Computed values

Within HSE, Ge3Sn2Pb3 in Fmm2 is found to have a theoretical electronic band gap of 0.00 eV.

The (001) surface of TiPt in Pnma (10.9 Å film) was studied in GGA-PBEsol, where its mean distance to the closest neighbouring atom equals 2.577 Å, its z_max − z_min of the slab's atomic positions equals 9.232 Å and its minimum distance between any two atoms equals 2.504 Å.

Al3AgAs2Se2 in P-4m2 was studied in HSE, where its theoretical largest energy gap near the Fermi level equals 2.093 eV and its theoretical HOMO-LUMO gap equals 2.093 eV.

Within HISS, the Pd_{Nb} defect in WC-type NbN in P-6m2 (1 out of 18) is found to have an average DOS within approximately ±0.4 eV of the Fermi level of 0.083 states/eV per atom.

Ta2Co3Ni3Al4 in I4/mmm was studied in N12, where its heat of formation equals -0.53 eV/atom.

a Ga3Ba2Si(11-20) slab in P-6m2 (d_slab = 4.3 Å) was studied in r²SCAN, where its surface energy equals 0.74 J/m2.

Within GGA-PBEsol, the (010) surface of Ca2SnSe4 in Pbam (17.5 Å film) is found to have a CBM depth below vacuum of 4.80 eV.

an ordered W0.5Mo0.5Ge0.5Si1.5(010) slab in Cmcm (d_slab = 7.9 Å) was studied in GGA-PBEsol, where its average DOS within approximately ±0.2 eV of the Fermi level equals 0.526 states/eV per atom.

Within CHGNet 0.3.0+D3(BJ) (machine-learned potential), a LiC2HO2(010) slab in P-1 (d_slab = 9.4 Å) is found to have a surface energy of 0.39 J/m2.

CuPdHf in P4/nmm was studied in r²SCAN, where its average DOS within approximately ±0.4 eV of the Fermi level equals 0.312 states/eV per atom.

Within GGA-PBEsol, a neutral V vacancy in Sc2TiVO6 in R3 (40-atom cell, from the pure elements) (remark: not the ground state) is found to have an E_f of 1.21 eV.

Within PBE0-1/3, a neutral Cu interstitial in SnCl2 in C2/m (27-atom cell) is found to have a cell spin magnetic moment of 1 Bohr magnetons and a largest single-site spin moment (m_max) of 0.192 Bohr magnetons.

Pb substituting for As in Cs2RbAsF6 in Fm-3m (1 in 4) was studied in LDA (remark: doubtful: the moment doesn't fit the electron count, so bands are partly filled on this k-mesh), where its cell spin magnetic moment equals 0.751 Bohr magnetons and its largest single-site spin moment (m_max) equals 0.462 Bohr magnetons.

Within r²SCAN, a sheet of GeBi2S2Te2 in R3m (1 layer) is found to have a theoretical electronic band gap of 1.00 eV.

Te substituting for S in Hf2S in P63/mmc (1 in 8) was studied in r²SCAN, where its substitution energy equals 2.86 eV.

a GaAg2Sr2(100) slab in C2/c (d_slab = 10.0 Å) was studied in r²SCAN, where its E_vac − EF equals 2.43 eV.

a CdPb2S3(001) slab in Cmcm (d_slab = 8.7 Å) was studied in HSE, where its CBM depth below vacuum equals 3.15 eV.

The neutral V_{Sr} defect in Ga3Pd2Sr in P6/mmm (36-atom supercell) was studied in r2SCAN+SOC, where its average DOS within approximately ±0.4 eV of the Fermi level equals 0.465 states/eV per atom.

Within optB88-vdW, In substituting for Al in ScRhGaAl4 in P4/mmm (1 in 16) is found to have an average DOS within approximately ±0.4 eV of the Fermi level of 0.298 states/eV per atom.

Within HSEsol, a (111) slab of Tl3Yb (thickness ≈ 8 Å, Pb substituted for the outermost Tl) (remark: 4f levels left out) is found to have a theoretical electronic band gap of 0.00 eV.

The Bi_{Si} defect in InCuSiO4 in Imma (1 out of 6) was studied in r2SCAN+D3(BJ), where its cell spin magnetic moment equals 1 Bohr magnetons and its largest single-site spin moment (m_max) equals 0.388 Bohr magnetons.

The neutral V_{Se} defect (site 2 of 6) in ordered W0.25Mo0.75S0.5Se1.5 in Pm (24-atom supercell) was studied in optB88-vdW, where its theoretical largest energy gap near the Fermi level equals 0.286 eV and its theoretical HOMO-LUMO gap equals 0.286 eV.

The neutral Se_{Si} defect in ordered Zr0.5Ti0.5SiSe in P4mm (vs. pure elements, 24 atoms/cell) was studied in BEEF-vdW, where its E_f equals 0.74 eV.

The P_{S} defect (site 1 of 2) in Cd7S4Se3 in R3 (1 out of 8) was studied in r2SCAN+rVV10 (remark: doubtful), where its cell spin magnetic moment equals 1 Bohr magnetons and its largest single-site spin moment (m_max) equals 0.152 Bohr magnetons.